Computed values

Within r²SCAN, La4CuIn3 (P4/mmm, No. 123) is found to have a lattice constant a of 3.729 Å, a lattice constant c of 16.75 Å, a density of 6.870 g/cm³ and a mean distance to the nearest neighbour of 3.335 Å. In3Sc2N5 (C2/m) (+1% uniaxial strain along [001]) was studied in AK13, where its hole mass (harmonic mean over directions) equals 0.528 m_e. Within r²SCAN, magnesium metagermanate (R3, No. 146) (biaxially strained by -3.6% in the (0001) plane, cell otherwise fixed) is found to have a mean electron effective mass of 0.37 m_e. ScPt6Zn (P4/mmm) was studied in HSE06, where its elastic constant C33 equals 306.2 GPa, its elastic constant C44 equals 113.7 GPa, its Poisson's ratio (Hill average) equals 0.327, its longitudinal speed of sound in a polycrystal equals 4.433 km/s, its transverse speed of sound in a polycrystal equals 2.249 km/s and its elastic Debye temperature equals 303.2 K.